## trigonal SmLaO2Te (P3m1), temperature: 300
Boltzmann equation in r²SCAN results
κl,avg at T = 300 K (r²SCAN): 7.6 W m-1 K-1
κ_lat along the lowest-conductivity axis (T = 300 K, BTE, r²SCAN): 7.41 W m-1 K-1
κL anisotropy (max/min) at 300 K from the r²SCAN phonon BTE: 1.08
average phonon broadening relative to mode frequency at 300 K from the BTE with the r2SCAN functional: 2.07 %
coherence fraction κC/(κP + κC) at 300 K from r2SCAN BTE calculations: 1.81 %

## cubic ZnMg3O4 (Pm-3m), temperature: 300
Boltzmann equation in r²SCAN results
κl,avg at T = 300 K (r²SCAN): 23.0 W m-1 K-1
κ_lat along the lowest-conductivity axis (T = 300 K, BTE, r²SCAN): 23.03 W m-1 K-1
κL anisotropy (max/min) at 300 K from the r²SCAN phonon BTE: 1.00
average phonon broadening relative to mode frequency at 300 K from the BTE with the r2SCAN functional: 1.52 %
coherence fraction κC/(κP + κC) at 300 K from r2SCAN BTE calculations: 2.72 %

## hexagonal YbLa4Si3O13 (P6_3), temperature: 300
Boltzmann equation in r²SCAN results
κl,avg at T = 300 K (r²SCAN): 1.46 W m-1 K-1
κ_lat along the lowest-conductivity axis (T = 300 K, BTE, r²SCAN): 1.31 W m-1 K-1
κL anisotropy (max/min) at 300 K from the r²SCAN phonon BTE: 1.35
mode-averaged phonon linewidth normalized by frequency at 300 K with the r2SCAN meta-GGA: 3.2 %
coherence fraction κC/(κP + κC) at 300 K from r2SCAN BTE calculations: 31.14 %

## tetragonal Zn4K10Ge4S17 (I-4m2), temperature: 300
Boltzmann equation in r²SCAN results
κl,avg at T = 300 K (r²SCAN): 0.40 W m-1 K-1
κ_lat along the lowest-conductivity axis (T = 300 K, BTE, r²SCAN): 0.39 W m-1 K-1
κL anisotropy (max/min) at 300 K from the r²SCAN phonon BTE: 1.08
average phonon broadening relative to mode frequency at 300 K from the BTE with the r2SCAN functional: 6.61 %
coherence fraction κC/(κP + κC) at 300 K from r2SCAN BTE calculations: 69.33 %

## orthorhombic BeSiP2 (C222), temperature: 300
Boltzmann equation in r²SCAN results
κl,avg at T = 300 K (r²SCAN): 113.5 W m-1 K-1
κ_lat along the lowest-conductivity axis (T = 300 K, BTE, r²SCAN): 109.07 W m-1 K-1
κL anisotropy (max/min) at 300 K from the r²SCAN phonon BTE: 1.09
average phonon broadening relative to mode frequency at 300 K from the BTE with the r2SCAN functional: 0.23 %
coherence fraction κC/(κP + κC) at 300 K from r2SCAN BTE calculations: 0.48 %

## tetragonal AlMg2SbN4 (I-4), temperature: 300
Boltzmann equation in r²SCAN results
κl,avg at T = 300 K (r²SCAN): 54.1 W m-1 K-1
κ_lat along the lowest-conductivity axis (T = 300 K, BTE, r²SCAN): 53.02 W m-1 K-1
κL anisotropy (max/min) at 300 K from the r²SCAN phonon BTE: 1.06
average phonon broadening relative to mode frequency at 300 K from the BTE with the r2SCAN functional: 0.34 %
coherence fraction κC/(κP + κC) at 300 K from r2SCAN BTE calculations: 0.17 %

## chalcopyrite BeSiAs2, temperature: 300
Boltzmann equation in r²SCAN results
κl,avg at T = 300 K (r²SCAN): 123.5 W m-1 K-1
κ_lat along the lowest-conductivity axis (T = 300 K, BTE, r²SCAN): 123.01 W m-1 K-1
κL anisotropy (max/min) at 300 K from the r²SCAN phonon BTE: 1.01
average phonon broadening relative to mode frequency at 300 K from the BTE with the r2SCAN functional: 0.21 %
coherence fraction κC/(κP + κC) at 300 K from r2SCAN BTE calculations: 0.33 %

## cubic V4ZnSe8 (F-43m), temperature: 300
Boltzmann equation in r²SCAN results
remark: without scattering by spins
κl,avg at T = 300 K (r²SCAN): 8.8 W m-1 K-1
κ_lat along the lowest-conductivity axis (T = 300 K, BTE, r²SCAN): 8.76 W m-1 K-1
κL anisotropy (max/min) at 300 K from the r²SCAN phonon BTE: 1.00

## normal spinel magnesium orthostannate, temperature: 300
Boltzmann equation in r²SCAN results
κl,avg at T = 300 K (r²SCAN): 27.7 W m-1 K-1
κ_lat along the lowest-conductivity axis (T = 300 K, BTE, r²SCAN): 27.66 W m-1 K-1
κL anisotropy (max/min) at 300 K from the r²SCAN phonon BTE: 1.00
average phonon broadening relative to mode frequency at 300 K from the BTE with the r2SCAN functional: 1.16 %
coherence fraction κC/(κP + κC) at 300 K from r2SCAN BTE calculations: 4.03 %

## CuAu-ordered InGaP2 (P-4m2), temperature: 300
Boltzmann equation in r²SCAN results
κl,avg at T = 300 K (r²SCAN): 59.3 W m-1 K-1
κ_lat along the lowest-conductivity axis (T = 300 K, BTE, r²SCAN): 52.85 W m-1 K-1
κL anisotropy (max/min) at 300 K from the r²SCAN phonon BTE: 1.18
average phonon broadening relative to mode frequency at 300 K from the BTE with the r2SCAN functional: 0.30 %
coherence fraction κC/(κP + κC) at 300 K from r2SCAN BTE calculations: 0.00 %

## B3 beryllium telluride, temperature: 300
Boltzmann equation in r²SCAN results
κl,avg at T = 300 K (r²SCAN): 77.3 W m-1 K-1
κ_lat along the lowest-conductivity axis (T = 300 K, BTE, r²SCAN): 77.35 W m-1 K-1
κL anisotropy (max/min) at 300 K from the r²SCAN phonon BTE: 1.00
average phonon broadening relative to mode frequency at 300 K from the BTE with the r2SCAN functional: 0.23 %
coherence fraction κC/(κP + κC) at 300 K from r2SCAN BTE calculations: 0.23 %

## tetragonal BeB2O4 (I-4), temperature: 300
Boltzmann equation in r²SCAN results
κl,avg at T = 300 K (r²SCAN): 147.5 W m-1 K-1
κ_lat along the lowest-conductivity axis (T = 300 K, BTE, r²SCAN): 133.72 W m-1 K-1
κL anisotropy (max/min) at 300 K from the r²SCAN phonon BTE: 1.31
average phonon broadening relative to mode frequency at 300 K from the BTE with the r2SCAN functional: 0.21 %
coherence fraction κC/(κP + κC) at 300 K from r2SCAN BTE calculations: 0.07 %

## orthorhombic MoWY2B8 (Pmc2_1), temperature: 300
Boltzmann equation in r²SCAN results
κl,avg at T = 300 K (r²SCAN): 38.6 W m-1 K-1
κ_lat along the lowest-conductivity axis (T = 300 K, BTE, r²SCAN): 34.23 W m-1 K-1
κL anisotropy (max/min) at 300 K from the r²SCAN phonon BTE: 1.33
average phonon broadening relative to mode frequency at 300 K from the BTE with the r2SCAN functional: 0.37 %
coherence fraction κC/(κP + κC) at 300 K from r2SCAN BTE calculations: 0.61 %

## monoclinic Al5Ga3O12 (Cm), temperature: 300
Boltzmann equation in r²SCAN results
κl,avg at T = 300 K (r²SCAN): 18.2 W m-1 K-1
κ_lat along the lowest-conductivity axis (T = 300 K, BTE, r²SCAN): 12.89 W m-1 K-1
κL anisotropy (max/min) at 300 K from the r²SCAN phonon BTE: 2.00
average phonon broadening relative to mode frequency at 300 K from the BTE with the r2SCAN functional: 1.12 %
coherence fraction κC/(κP + κC) at 300 K from r2SCAN BTE calculations: 3.22 %

## orthorhombic LiNaKP7 (P2_12_12_1), temperature: 300
Boltzmann equation in r²SCAN results
κl,avg at T = 300 K (r²SCAN): 0.46 W m-1 K-1
κ_lat along the lowest-conductivity axis (T = 300 K, BTE, r²SCAN): 0.43 W m-1 K-1
κL anisotropy (max/min) at 300 K from the r²SCAN phonon BTE: 1.13
average phonon broadening relative to mode frequency at 300 K from the BTE with the r2SCAN functional: 5.80 %
coherence fraction κC/(κP + κC) at 300 K from r2SCAN BTE calculations: 42.00 %

## NdYO2(O2) (Cm), temperature: 300
Boltzmann equation in r²SCAN results
κl,avg at T = 300 K (r²SCAN): 10.4 W m-1 K-1
κ_lat along the lowest-conductivity axis (T = 300 K, BTE, r²SCAN): 8.63 W m-1 K-1
κL anisotropy (max/min) at 300 K from the r²SCAN phonon BTE: 1.32
average phonon broadening relative to mode frequency at 300 K from the BTE with the r2SCAN functional: 1.66 %
coherence fraction κC/(κP + κC) at 300 K from r2SCAN BTE calculations: 1.68 %

## monoclinic K7GeO8P (P2_1), temperature: 300
Boltzmann equation in r²SCAN results
κl,avg at T = 300 K (r²SCAN): 0.75 W m-1 K-1
κ_lat along the lowest-conductivity axis (T = 300 K, BTE, r²SCAN): 0.71 W m-1 K-1
κL anisotropy (max/min) at 300 K from the r²SCAN phonon BTE: 1.13
average phonon broadening relative to mode frequency at 300 K from the BTE with the r2SCAN functional: 6.45 %
coherence fraction κC/(κP + κC) at 300 K from r2SCAN BTE calculations: 54.03 %

## orthorhombic HfSc2O5 (Cmcm), temperature: 300
Boltzmann equation in r²SCAN results
κl,avg at T = 300 K (r²SCAN): 12.1 W m-1 K-1
κ_lat along the lowest-conductivity axis (T = 300 K, BTE, r²SCAN): 9.05 W m-1 K-1
κL anisotropy (max/min) at 300 K from the r²SCAN phonon BTE: 1.51
average phonon broadening relative to mode frequency at 300 K from the BTE with the r2SCAN functional: 1.56 %
coherence fraction κC/(κP + κC) at 300 K from r2SCAN BTE calculations: 3.20 %

## rhombohedral LuKO2 (R-3m), temperature: 300
Boltzmann equation in r²SCAN results
κl,avg at T = 300 K (r²SCAN): 10.1 W m-1 K-1
κ_lat along the lowest-conductivity axis (T = 300 K, BTE, r²SCAN): 4.20 W m-1 K-1
κL anisotropy (max/min) at 300 K from the r²SCAN phonon BTE: 3.12
average phonon broadening relative to mode frequency at 300 K from the BTE with the r2SCAN functional: 1.95 %
coherence fraction κC/(κP + κC) at 300 K from r2SCAN BTE calculations: 1.39 %

## tetragonal AlOs4TaTiSi (P4/mmm), temperature: 300
Boltzmann equation in r²SCAN results
remark: without scattering by electrons
κl,avg at T = 300 K (r²SCAN): 18.6 W m-1 K-1
κ_lat along the lowest-conductivity axis (T = 300 K, BTE, r²SCAN): 17.74 W m-1 K-1
κL anisotropy (max/min) at 300 K from the r²SCAN phonon BTE: 1.07

## Mg4Zr15O34 (P-1), temperature: 300
Boltzmann equation in r²SCAN results
κl,avg at T = 300 K (r²SCAN): 1.82 W m-1 K-1
κ_lat along the lowest-conductivity axis (T = 300 K, BTE, r²SCAN): 1.68 W m-1 K-1
κL anisotropy (max/min) at 300 K from the r²SCAN phonon BTE: 1.17
average phonon broadening relative to mode frequency at 300 K from the BTE with the r2SCAN functional: 5.33 %
coherence fraction κC/(κP + κC) at 300 K from r2SCAN BTE calculations: 59.14 %

## chalcopyrite magnesium silicon arsenide (I-42d), temperature: 300
Boltzmann equation in r²SCAN results
κl,avg at T = 300 K (r²SCAN): 21.2 W m-1 K-1
κ_lat along the lowest-conductivity axis (T = 300 K, BTE, r²SCAN): 21.10 W m-1 K-1
κL anisotropy (max/min) at 300 K from the r²SCAN phonon BTE: 1.02
average phonon broadening relative to mode frequency at 300 K from the BTE with the r2SCAN functional: 0.53 %
coherence fraction κC/(κP + κC) at 300 K from r2SCAN BTE calculations: 0.59 %

## tetragonal SnCs2Br2Cl4 (I4/mmm), temperature: 300
Boltzmann equation in r²SCAN results
κl,avg at T = 300 K (r²SCAN): 0.39 W m-1 K-1
κL anisotropy (max/min) at 300 K from the r²SCAN phonon BTE: 1.19
average phonon broadening relative to mode frequency at 300 K from the BTE with the r2SCAN functional: 6.69 %
coherence fraction κC/(κP + κC) at 300 K from r2SCAN BTE calculations: 21.30 %

## rhombohedral GaScO3 (R3m), temperature: 300
Boltzmann equation in r²SCAN results
κl,avg at T = 300 K (r²SCAN): 13.9 W m-1 K-1
κ_lat along the lowest-conductivity axis (T = 300 K, BTE, r²SCAN): 11.43 W m-1 K-1
κL anisotropy (max/min) at 300 K from the r²SCAN phonon BTE: 1.32
average phonon broadening relative to mode frequency at 300 K from the BTE with the r2SCAN functional: 2.40 %
coherence fraction κC/(κP + κC) at 300 K from r2SCAN BTE calculations: 2.00 %

## rhombohedral PdNi3O8 (R-3m), temperature: 300
Boltzmann equation in r²SCAN results
κl,avg at T = 300 K (r²SCAN): 84.1 W m-1 K-1
κ_lat along the lowest-conductivity axis (T = 300 K, BTE, r²SCAN): 78.96 W m-1 K-1
κL anisotropy (max/min) at 300 K from the r²SCAN phonon BTE: 1.19
average phonon broadening relative to mode frequency at 300 K from the BTE with the r2SCAN functional: 0.20 %
coherence fraction κC/(κP + κC) at 300 K from r2SCAN BTE calculations: 0.00 %

## ErLuO2(O2) (Cm), temperature: 300
Boltzmann equation in r²SCAN results
κl,avg at T = 300 K (r²SCAN): 19.5 W m-1 K-1
κ_lat along the lowest-conductivity axis (T = 300 K, BTE, r²SCAN): 17.01 W m-1 K-1
κL anisotropy (max/min) at 300 K from the r²SCAN phonon BTE: 1.24
average phonon broadening relative to mode frequency at 300 K from the BTE with the r2SCAN functional: 1.18 %
coherence fraction κC/(κP + κC) at 300 K from r2SCAN BTE calculations: 0.82 %

## triclinic AlNa2K3Ge2S8 (P1), temperature: 300
Boltzmann equation in r²SCAN results
κl,avg at T = 300 K (r²SCAN): 0.50 W m-1 K-1
κ_lat along the lowest-conductivity axis (T = 300 K, BTE, r²SCAN): 0.38 W m-1 K-1
κL anisotropy (max/min) at 300 K from the r²SCAN phonon BTE: 1.69
average phonon broadening relative to mode frequency at 300 K from the BTE with the r2SCAN functional: 7.52 %
coherence fraction κC/(κP + κC) at 300 K from r2SCAN BTE calculations: 49.20 %

## BeZn2SiAsPSe2 (Pmm2), temperature: 300
Boltzmann equation in r²SCAN results
κl,avg at T = 300 K (r²SCAN): 20.8 W m-1 K-1
κ_lat along the lowest-conductivity axis (T = 300 K, BTE, r²SCAN): 14.17 W m-1 K-1
κL anisotropy (max/min) at 300 K from the r²SCAN phonon BTE: 1.75
average phonon broadening relative to mode frequency at 300 K from the BTE with the r2SCAN functional: 0.62 %
coherence fraction κC/(κP + κC) at 300 K from r2SCAN BTE calculations: 0.36 %

## trigonal IrSnCdO6 (P312), temperature: 300
Boltzmann equation in r²SCAN results
remark: without scattering by spins
κl,avg at T = 300 K (r²SCAN): 6.4 W m-1 K-1
κ_lat along the lowest-conductivity axis (T = 300 K, BTE, r²SCAN): 4.25 W m-1 K-1
κL anisotropy (max/min) at 300 K from the r²SCAN phonon BTE: 1.75

## monoclinic Hf7CeO16 (P2), temperature: 300
Boltzmann equation in r²SCAN results
κl,avg at T = 300 K (r²SCAN): 5.9 W m-1 K-1
κ_lat along the lowest-conductivity axis (T = 300 K, BTE, r²SCAN): 3.62 W m-1 K-1
κL anisotropy (max/min) at 300 K from the r²SCAN phonon BTE: 1.99
average phonon broadening relative to mode frequency at 300 K from the BTE with the r2SCAN functional: 1.78 %
coherence fraction κC/(κP + κC) at 300 K from r2SCAN BTE calculations: 9.32 %

## carbon dioxide-V, temperature: 300
Boltzmann equation in r²SCAN results
κl,avg at T = 300 K (r²SCAN): 127.7 W m-1 K-1
κ_lat along the lowest-conductivity axis (T = 300 K, BTE, r²SCAN): 125.26 W m-1 K-1
κL anisotropy (max/min) at 300 K from the r²SCAN phonon BTE: 1.06
average phonon broadening relative to mode frequency at 300 K from the BTE with the r2SCAN functional: 0.36 %
coherence fraction κC/(κP + κC) at 300 K from r2SCAN BTE calculations: 0.29 %

## tetragonal GaCuSi2As4 (I-4), temperature: 300
Boltzmann equation in r²SCAN results
κl,avg at T = 300 K (r²SCAN): 27.3 W m-1 K-1
κ_lat along the lowest-conductivity axis (T = 300 K, BTE, r²SCAN): 25.97 W m-1 K-1
κL anisotropy (max/min) at 300 K from the r²SCAN phonon BTE: 1.08
average phonon broadening relative to mode frequency at 300 K from the BTE with the r2SCAN functional: 0.43 %
coherence fraction κC/(κP + κC) at 300 K from r2SCAN BTE calculations: 0.26 %